At the GGA-PBEsol level, Zn2AsBr (P3m1, no. 156) shows an energy of formation of -0.34 eV/atom.
According to rVV10, WTaTe4 (P-6m2, no. 187) has an energy of formation of -0.10 eV/atom.
At the GGA-PBEsol level, Ni2Co3Si10 (Immm, no. 71) shows an energy of formation of -0.57 eV/atom.
At the GGA-PBE level, LaTaO4 (Cmmm) shows an energy of formation of -3.00 eV/atom.
According to LDA, Hf3ZrC3P (Pmmm) (remark: doubtful: it includes the strain energy of another functional's geometry) has an energy of formation of -1.01 eV/atom.
According to GGA-PBEsol, MnPbS2 (C2/m) (remark: doubtful: it includes the strain energy of another functional's geometry) has an energy of formation of -0.43 eV/atom.
According to LDA, Ti2Cr2C3Si (P3m1, no. 156) has an energy of formation of -0.45 eV/atom.
At the LDA level, InGaSeTe (R3m) shows an energy of formation of -0.34 eV/atom.